Crystal & Space group & System & Method & Remark & Result \\
\hline
trigonal ReSeTe & P3m1 & cell parameters taken from CrSeTe & vdW-DF-cx & - & density of states N(E) averaged over approximately EF ± 0.2 eV 0.863 states/eV per atom; mean carrier speed at the Fermi energy 2.368 10⁵ m/s; spin polarisation near the Fermi level 71.11 %; maximum site-projected spin moment 0.979 μ_B \\
MoNi4 & I4/m & -1.5% biaxial strain in the (001) plane & r2SCAN meta-GGA & - & density of states N(E) averaged over approximately EF ± 0.2 eV 1.014 states/eV per atom; energy relative to the unstrained structure 4.743 meV per atom; average of the two in-plane principal stresses (tension taken as positive) -4.415 GPa \\
cubic VRhSb & F-43m & external pressure of 5 GPa & DFT-LDA & - & density of states N(E) averaged over approximately EF ± 0.2 eV 0.868 states/eV per atom; mean carrier speed at the Fermi energy 1.799 10⁵ m/s; spin polarisation near the Fermi level 96.63 %; maximum site-projected spin moment 1.006 μ_B \\
trigonal Fe2Ga2S5 & P-3m1 & under uniaxial strain of +1.2% in the [11-20] direction & PBEsol+SOC & not the ground state & density of states N(E) averaged over approximately EF ± 0.2 eV 0.814 states/eV per atom; maximum site-projected spin moment 3.252 μ_B; highest atom-resolved orbital moment mL in absolute value 0.111 μ_B \\